F-covered amorphous SiO2 (4.1 F atoms/nm²), ligand transfer F* + AlCl2(CH3) → Cl* + AlFCl(CH3), which hands Cl to a top Si atom (originally bonded to 3 O and 1 F), 1.45 nm² supercell
functional: transition-state theory on RPBE//r2SCAN+rVV10
remark: r2SCAN+rVV10 missed its lab check on barriers; a higher saddle may lie on the way; one patch of a glass that a learned potential made; the surface is metastable, as it has a lower form
log10 of the rate in s⁻¹ at which a free site reacts over the barrier with the gas at 1 Torr, 150 °C: -11.7
log10 of the rate in s⁻¹ at which a free site reacts over the barrier with the gas at 1 Torr, 250 °C: -9.4
log10 of the rate in s⁻¹ at which a free site reacts over the barrier with the gas at 1 Torr, 350 °C: -7.9

adsorbed CH3C(CH3)NCCH2 splitting into adsorbed CH3CCH3 and CH2CN on the η2-CuAl(001) slab (Al/Cu-terminated, axes b < c < a)
functional: rev-vdW-DF2
length of the breaking N-C bond in the transition state: 2.05 Å
magnitude of the imaginary frequency at the transition state in the rigid-slab approximation: 347 cm-1
total net Bader charge of the adsorbed species in the TS geometry: -1.55 e
ZPVE correction to the forward barrier height: -0.13 eV

hafnon (hafnium silicate), Y atom occupying a Hf lattice site adjacent to an O vacancy, charge 0, spin 1/2, about Cs symmetry, nucleus: O with 1 Si at 1.63 Å and 2 Hf at 2.11 to 2.31 Å, 3.29 Å from the atom with the most spin, mean of 2 alike
functional: r2SCAN on HSE06 geometries
remark: this charge is never the stable one
∫(ρ↑ − ρ↓) dV over the atom's Voronoi cell: 0.019 electrons

Sn-doped Mo(110)/bilayer graphene coincidence interface, one solute per 1.12 nm² of interface, 16:22 surface-cell match, rotation angle 6.2°, graphene under -0.1% and -2.6% in-plane strain
functional: RPBE+D4
remark: the same calculation in r2SCAN missed its lab check; an idealized interface, with no sites tried inside the graphene; its dispersion energy is unsure; its electronic state is unsure
Rice-Wang strengthening potency per solute atom for solute remaining on graphene after fracture (negative for an embrittler): 3.86 eV

gaseous BMe3(SMe2), name: (dimethyl sulfide)trimethylboron
functional: CCSD(T)//ωB97X-D3(BJ)
remark: not checked against measurements; the ion is at best metastable; a dipole-bound anion wouldn't show in this basis
adiabatic electron affinity (anion is a weakly bound complex of fragments): -0.04 eV

ordered In0.25Al0.75As (P-43m), W atom occupying an In lattice site, alloy with ordered site occupancies
functional: HSE06 hybrid DFT
maximum stable charge state, q_max: 1 e
lowest stable charge state q: -1 e

a 4-atom Sb cluster on θ-TaN(0001), with a full layer of NH in the places of the next N, lowest form found, unreacted with the surface
functional: GGA-PBEsol
remark: the same calculation in r2SCAN+rVV10 missed its lab check; an idealized termination
per-atom dissociation energy of the supported cluster into isolated adatoms: 1.78 eV
ΔE for detaching one adatom to infinite separation on the surface: 3.13 eV
cohesive energy per atom of the adsorbed cluster, including its bonding to the surface, vs. free atoms (positive = bound): 2.69 eV
fragmentation energy into adsorbed clusters of 2 and 2 atoms: 3.09 eV

hydroxylated hexagonal (wurtzite) ZnO(10-10) with terminal OH at 3.0, bridging OH at 3.0 and H2O at 3.0 per nm², Mo atom (in ClMoO2; bonded to 2 O and Cl, and to O of the surface) of reacted MoO2Cl2 (split into ClHMoO3 (with OH from the slab, with no bond to the surface) and Cl (on Zn)), areal coverage of 0.75 per square nanometer
functional: PBEsol ΔSCF on r2SCAN+rVV10 geometries
remark: not checked against measurements; other products may be lower; less sure, as electrons probably drifted into a level that the hole pulls down; less sure for a transition metal in a compound
Mo 3d5/2 binding energy minus that of Mo coordinated by 2 O and 2 Cl in gas-phase MoO2Cl2: -2.41 eV